DFT results

| Formula | Symmetry | Theory | Resistivity times mean free path along worst axis [×10⁻¹⁶ Ω m²] |
|---|---|---|---|
| orthorhombic Ac3GeSe2 | Immm, #71 | r2SCAN+rVV10 | 34.0 |